crystal; space group; case; theory; result; lab value
NaInAsH; P6_3mc, #186; -; hybrid DFT (HSE06); "a-axis lattice constant 4.224 angstrom; unit-cell edge length c 11.14 angstrom; mass per unit volume 4.122 g/cm^3; average nearest-neighbour interatomic distance 2.209 angstrom"; -
TiPtNi2Si4; Pm, #6; -2% uniaxial strain along [001]; DFT (r2SCAN); "a-axis lattice constant 5.447 angstrom; unit cell dimension b 3.448 angstrom; unit-cell edge length c 5.827 angstrom; mass per unit volume 7.174 g/cm^3; average nearest-neighbour interatomic distance 2.340 angstrom; shortest Si–neighbor distance in the first coordination shell 2.268 angstrom"; -
post-perovskite magnesium metagermanate; Cmcm, #63; at 2 GPa; hybrid DFT (HSE06); "a-axis lattice constant 2.796 angstrom; unit cell dimension b 9.296 angstrom; unit-cell edge length c 6.897 angstrom; mass per unit volume 5.370 g/cm^3; average nearest-neighbour interatomic distance 1.920 angstrom; shortest O–neighbor distance in the first coordination shell 1.889 angstrom"; MgGeO3 (ilmenite, R-3) at ambient pressure: density 4.97 g/cm³
BaRuGeO6; P312, #149; -; DFT (r2SCAN); "a-axis lattice constant 5.109 angstrom; unit-cell edge length c 5.744 angstrom; mass per unit volume 5.206 g/cm^3; average nearest-neighbour interatomic distance 1.988 angstrom"; -
α-NbO2; I41/a; -; hybrid DFT (HSE06); "a-axis lattice constant 13.71 angstrom; unit-cell edge length c 5.936 angstrom; mass per unit volume 5.946 g/cm^3; average nearest-neighbour interatomic distance 1.947 angstrom; shortest Nb–neighbor distance in the first coordination shell 1.913 angstrom; longest Nb–X distance (X = first-shell neighbor) 2.166 angstrom"; a = 13.7, c = 5.987 Å (low-temperature tetragonal, 298 K), density 5.9 g/cm³ (single crystal, 293 K)
Bi2AlS4I; C2/m, #12; -; DFT (r2SCAN); "a-axis lattice constant 12.16 angstrom; unit cell dimension b 3.832 angstrom; unit-cell edge length c 10.22 angstrom; mass per unit volume 5.494 g/cm^3; average nearest-neighbour interatomic distance 2.609 angstrom; conventional unit cell angle β 117.2 °"; -
Pb3ZrTiRuO9; Amm2, #38; +2.4% biaxial strain in the (100) plane; DFT (r2SCAN); "a-axis lattice constant 3.958 angstrom; unit cell dimension b 5.824 angstrom; unit-cell edge length c 17.68 angstrom; mass per unit volume 8.195 g/cm^3; average nearest-neighbour interatomic distance 2.047 angstrom; shortest Zr–neighbor distance in the first coordination shell 2.023 angstrom"; -
Ag7Cu2; I4/mmm, #139; -; DFT (r2SCAN); "a-axis lattice constant 2.851 angstrom; unit-cell edge length c 35.48 angstrom; mass per unit volume 10.16 g/cm^3; average nearest-neighbour interatomic distance 2.747 angstrom"; -
FePdB2; Imma, #74; spins ferromagnetic; DFT-PBEsol; "a-axis lattice constant 2.990 angstrom; unit cell dimension b 3.161 angstrom; unit-cell edge length c 15.08 angstrom; mass per unit volume 8.569 g/cm^3; average nearest-neighbour interatomic distance 1.991 angstrom"; -
BaTiBi2; Cmcm, #63; -; DFT (r2SCAN); "a-axis lattice constant 4.983 angstrom; unit cell dimension b 19.36 angstrom; unit-cell edge length c 5.629 angstrom; mass per unit volume 7.379 g/cm^3; average nearest-neighbour interatomic distance 2.967 angstrom"; -
NiPt; P2/m, #10; +3% uniaxial strain along [001]; DFT-PBEsol; "a-axis lattice constant 6.378 angstrom; unit cell dimension b 2.650 angstrom; unit-cell edge length c 9.253 angstrom; mass per unit volume 16.17 g/cm^3; average nearest-neighbour interatomic distance 2.557 angstrom; shortest Pt–neighbor distance in the first coordination shell 2.526 angstrom"; -
Sc4AsTe4; I4/m, #87; -; DFT (r2SCAN); "a-axis lattice constant 9.064 angstrom; unit-cell edge length c 5.924 angstrom; mass per unit volume 5.221 g/cm^3; average nearest-neighbour interatomic distance 2.763 angstrom"; -